DFT results

LAK on r2SCAN geometries run on low-density a-InGaZnO₄ (ρ = 5.24 g/cm³), Zn atom (bonded to 4 O; 3.27 Å from the defect) at interstitial H (charge -1; as H on metal; nearest metals Zn at 1.6 Å, Zn at 1.8 Å, Zn at 3.3 Å, Ga at 3.4 Å and Ga at 3.7 Å) (remark: such values missed their lab check; a learned potential made the glass; usually not the lowest form at this charge) finished: ⁶⁷Zn quadrupolar coupling constant C_Q = 32.4 MHz